Calculated properties

Formula & Symmetry & Case & Theory & Remark & Result \\
\hline
Sc$_2$TiSiC & P4/mmm & - & MACE-MPA-0 (machine-learned potential) & - & bulk elastic modulus 114 GPa \\
RbCaH$_2$F & P4/mmm & ε_[100] = -0.8%, uniaxial & DSH & - & calculated E$_g$ 6.1 eV \\
PbBrI & P21/m & +1% biaxial strain in the (100) plane & r2SCAN+rVV10 & - & cell volume per atom 40 Å³/atom \\
ScNiRh$_2$B$_2$ & Cccm & - & optB88-vdW & - & DOS near E$_F$ (about ±0.4 eV) 0.444 states/eV per atom \\
V$_3$PdN & Pm-3m & - & HSE06 & - & softest optical mode frequency at q = 0 (negative if unstable) 159.9 cm-1 \\
RaPbWO$_6$ & P312 & - & HISS & - & calculated E$_g$ 3.2 eV \\
ZrV$_5$Ga$_2$N$_2$ & Amm2 & - & PET-MAD-S 1.6 (machine-learned potential) & - & cell volume per atom 13 Å³/atom \\
CrS & P6$_3$/mmc & - & MACE-MPA-0 (machine-learned potential) & not the ground state & softest optical mode frequency at q = 0 (negative if unstable) 91.78 cm-1 \\